DFT results

Y₂TaNbO₈ (space group P-4m2, tetragonal), superlattice with a 1 + 1 repeat by HSE06@PBE => calculated band gap 3.8 eV